Task: estimate the PET-MAD (a learned potential) result for a Σ7 twist (111) grain boundary in Ir with Si for its roomy atom.
Answer: GB segregation energy E$_{seg}$ per defect -0.571 eV and excess volume V$_{ex}$ 0.389 angstrom